At the r²SCAN level, LiB3CO3 (C2) shows a calculated density of 2.79 g/cc, an energy relative to competing phases of 122 meV atom⁻¹ and a cohesive energy of 6.27 eV atom⁻¹.